DFT results

Within r²SCAN, CaHgCdF6 in P4_2nm is found to have an electron density-of-states effective mass of 0.57 m0, a N_c at 300 K of 1.1e+19 per cm³, an energy distance from the lowest conduction band to the next of 0.92 eV, a m_h* of 3.6 m0, a density-of-states mass m_d* for holes of 14 m0 and a hole effective density of states (Nv) at 300 K of 1.3e+21 per cm³.
Within r2SCAN+rVV10, TlCaBr3 in Cmcm is found to have an electron density-of-states effective mass of 0.50 m0, a N_c at 300 K of 8.8e+18 per cm³, an energy distance from the lowest conduction band to the next of 0.73 eV, a m_h* of 2.5 m0, a density-of-states mass m_d* for holes of 2.3 m0 and a hole effective density of states (Nv) at 300 K of 8.6e+19 per cm³.